First-principles data

| compound | symmetry | case | functional | remark | result |
|---|---|---|---|---|---|
| D022 TaAl3 | I4/mmm | Mn substituting for Ta, 20% Mn | PBEsol+DMFT | - | maximum PM-phase persistent d-shell moment 2.152 μ_B; largest instantaneous d-shell magnetic moment 2.626 μ_B |
| orthorhombic Pd2CdIn5 | Amm2 | - | DFT (r2SCAN) | - | calculated energy gap 0.00 eV |
| Zr3Ti3SiAs2 | P-62m | - | r²SCAN+SOC | - | electronic density of states near the Fermi level (within about 0.2 eV) 0.364 states/eV per atom |
| trigonal Pt5Se6Te4 | P3m1 | chlorine substituting for selenium (ClSe) (site 4 of 6), 1 in every 18 substituted | rev-vdW-DF2 | - | electronic density of states near the Fermi level (within about 0.4 eV) 0.329 states/eV per atom |
| triclinic HfTi2O6 | P1 | neutral oxygen vacancy (VO) (site 3 of 6), 36-atom host supercell | DFT (PBEsol) | doubtful: two programs disagree under PBEsol | total spin moment per cell 2 μ_B |
| Zr3TiS8 | R-3m | sheet, 1 layer | HSE12s | - | CBM depth below vacuum 5.44 eV |
| Ta2Ni2GeSi | Pmc21 | (010) surface, 7.1 Å film | hybrid DFT (HSE06) | - | calculated energy gap 0.00 eV |
| InGa3N2As2 | P3m1 | neutral In vacancy, 32-atom cell | rMS-RPBEl | - | largest atomic spin magnetic moment 0.093 μ_B |
| (110) tetragonal Y2ScZn surface | P4mm | 12.1 Å slab | hybrid DFT (HSE06) | - | calculated energy gap 0.00 eV |
| (010) orthorhombic YWN3 surface | Pmc21 | 11.8 Å slab | PET-OMAD-S+D3(BJ) (machine-learned potential) | - | surface formation energy 1.60 J/m^2 |
| orthorhombic Mo4N3 | Imm2 | oxygen substituting for nitrogen (ON) (site 2 of 2), 6.67% O doping | r²SCAN+D3(BJ) | - | electronic density of states near the Fermi level (within about 0.4 eV) 0.426 states/eV per atom |
| tetragonal NbWMo2 | P4/mmm | neutral antisite molybdenum on the niobium sublattice (MoNb), 32-atom cell, μi = μi(pure element) | r²SCAN-L | doubtful: it includes the strain energy of another functional's geometry | formation energy E_f 0.24 eV |